DFT results

hybrid DFT (HSE06) gives tetragonal BaCu2Mg2 (space group I4/mmm, no. 139) (under uniaxial strain of +1.5% in the [001] direction) (remark: without LO-TO splitting) a maximum zone-center phonon frequency (no LO-TO splitting) of 225 cm^-1.
PET-MAD-S 1.6+D3(BJ) (machine-learned potential) predicts that Sr2LuAgF8 (space group I4/mmm) (remark: without LO-TO splitting) has a maximum zone-center phonon frequency (no LO-TO splitting) of 425 cm^-1.
HSE12s+SOC predicts that rhombohedral F6PbPd (space group R-3, no. 148) (-2% (0001) biaxial strain) (remark: doubtful: it relaxed to a cell whose proportions differ from the given one's by over 8%; without LO-TO splitting) has a maximum zone-center phonon frequency (no LO-TO splitting) of 596 cm^-1.
DFT (PBEsol) gives tetragonal Al3P2Sb (space group I-4m2, no. 119) (under uniaxial strain of +1% in the [001] direction) (remark: without LO-TO splitting) a maximum zone-center phonon frequency (no LO-TO splitting) of 411 cm^-1.
PET-MAD-S 1.6 (machine-learned potential) predicts that tetragonal MgNScV2 (space group P4/mmm, no. 123) (remark: without LO-TO splitting) has a maximum zone-center phonon frequency (no LO-TO splitting) of 671 cm^-1.
EAM (force field) predicts that monoclinic MoTa3W2 (space group P2/m, no. 10) (remark: without LO-TO splitting) has a maximum zone-center phonon frequency (no LO-TO splitting) of 234 cm^-1.
DFT (PBEsol) predicts that Si (space group Ia-3) (+1.5% biaxial strain in the (110) plane) (remark: without LO-TO splitting) has a maximum zone-center phonon frequency (no LO-TO splitting) of 443 cm^-1. Experiment gives unstrained Si (Fd-3m) a highest zone-centre phonon of 520 cm⁻¹ (Raman scattering).
DFT (PBEsol) gives KInCl2 (space group R-3m) (remark: without LO-TO splitting) a maximum zone-center phonon frequency (no LO-TO splitting) of 210 cm^-1.
DFT (r2SCAN) gives rhombohedral Ga5In2N7 (space group R3m, no. 160) (remark: without LO-TO splitting) a maximum zone-center phonon frequency (no LO-TO splitting) of 731 cm^-1.
PET-OMat-S (machine-learned potential) predicts that beta-Zn2P2O7 (space group C2/m) (remark: without LO-TO splitting) has a maximum zone-center phonon frequency (no LO-TO splitting) of 1067 cm^-1.
DFT (PBEsol) predicts that tetragonal AuInO4Ra2 (space group P4/mmm, no. 123) (remark: without LO-TO splitting) has a maximum zone-center phonon frequency (no LO-TO splitting) of 639 cm^-1.
Stillinger-Weber (force field) predicts that rhombohedral S4Se3Zn7 (space group R3m, no. 160) (remark: without LO-TO splitting) has a maximum zone-center phonon frequency (no LO-TO splitting) of 462 cm^-1.
DFT (PBEsol) gives tetragonal Ru3V2Zn (space group P4/mmm, no. 123) (remark: without LO-TO splitting) a maximum zone-center phonon frequency (no LO-TO splitting) of 304 cm^-1.
DFT (PBEsol) gives trigonal barium metaphosphate (space group P-31m, no. 162) (at the lattice parameters of RaP2O6) (remark: without LO-TO splitting) a maximum zone-center phonon frequency (no LO-TO splitting) of 886 cm^-1.
hybrid DFT (HSE06) gives rhombohedral Cs2H9Mg3Rb (space group R-3m, no. 166) (remark: without LO-TO splitting) a maximum zone-center phonon frequency (no LO-TO splitting) of 1252 cm^-1.
hybrid DFT (HSE06) gives rhombohedral FeLa2NaO6 (space group R-3, no. 148) (remark: without LO-TO splitting) a maximum zone-center phonon frequency (no LO-TO splitting) of 686 cm^-1.